DFT results

ωB97M-V/SMD//B3LYP-D4 with no outer waters gives aqueous [TiCl(OH)(H2O)4]⁺ (octahedral, doublet) a Wiberg bond order from Ti to Cl of 0.60, a Wiberg bond order from Ti to hydroxide of 1.00, a lowest Wiberg bond order from Ti to water of 0.25 and a highest Wiberg bond order from Ti to water of 0.34.